{"formula": "Ca3Cu2O5(010) surface", "sg": "Immm, no. 71", "case": "7.6 Å film", "xc": "HSE", "calculated band gap [eV]": 0.36}